DFT results

4H-SiC, Be replacing Si next to vanadium replacing Si, 4H polytype, charge -2, spin 1/2, on the hexagonal site of Si and the quasi-cubic site of Si, about Cs symmetry, nucleus: V with 4 C at 1.85 to 2.09 Å, part of the defect and with the most spin | DFT-HSE06 | net spin on the atom (in its Voronoi cell): 1.049 electrons | net s spin on the atom (in its PAW sphere): 0.009 electrons | net p spin on the atom (in its PAW sphere): 0.001 electrons | net d spin on the atom (in its PAW sphere): 1.015 electrons
baddeleyite-type HfO2, Nb replacing Hf next to an interstitial F atom, charge -2, spin 1, about C1 symmetry, nucleus: Hf with 7 O at 2.01 to 2.27 Å, 3.37 Å from the atom with the most spin | PBEsol on HSE06 geometries | net spin on the atom (in its Voronoi cell): 0.012 electrons